1. orthorhombic AgNaCl2 (space group Pmmn, no. 59), 2 + 2 superlattice: DFT-r2SCAN average electronic part of the relative permittivity 3.329, zero-frequency electronic refractive index (directional average) 1.825
2. orthorhombic ordered AlSb0.5As0.5 (space group Pmm2, no. 25), 3 + 3 superlattice: DFT-PBE (remark: doubtful) average electronic part of the relative permittivity 11.30, zero-frequency electronic refractive index (directional average) 3.361
3. hexagonal gallium mononitride: DFT-PBE average electronic part of the relative permittivity 5.813, zero-frequency electronic refractive index (directional average) 2.411 [experimental value: electronic permittivity = 5.4 (wurtzite), refractive index = 2.3 (wurtzite, infrared)]
4. tetragonal GaBP2O8 (space group P-4, no. 81), 1 + 1 superlattice: DFT-PBEsol average electronic part of the relative permittivity 2.589, zero-frequency electronic refractive index (directional average) 1.609, n_e − n_o 0.037
5. Al4P3As (space group Amm2): DFT-PBE average electronic part of the relative permittivity 8.461, zero-frequency electronic refractive index (directional average) 2.909
6. RbNaH2O2 (space group Pm): DFT-PBEsol average electronic part of the relative permittivity 2.332
7. hexagonal MoSeTe (space group P-6m2, no. 187): PBE+D3(BJ) (remark: doubtful) average electronic part of the relative permittivity 17.12, zero-frequency electronic refractive index (directional average) 4.137
8. FeSeS (space group P2/m), 1 + 1 superlattice: DFT-PBEsol (remark: doubtful) average electronic part of the relative permittivity 24.25, zero-frequency electronic refractive index (directional average) 4.925